First-principles data

Zr-Au-Ga compound ZrAuGa (F-43m) / HSE06 / theoretical band gap: 0.91 eV
Th-Mn-Al compound Th2Mn3Al (R-3m), (21-31) face / r²SCAN / work function: 3.34 eV